First-principles data

crystal; case; theory; remark; core-level Y 3d5/2 binding energy (from the vacuum level, calibrated to one measured line) [eV]
bare (111) surface of cubic bixbyite Y₂O₃; "surface Y atom (bonded to 5 O; 0.8 Å below the surface's top heavy atom; one of 12 alike)"; HSE06 ΔSCF on r2SCAN+rVV10 geometries; "its lab check passed, but had no case like this; its calibration, in a metal, may not carry over; less sure for a transition metal in a compound"; 160.91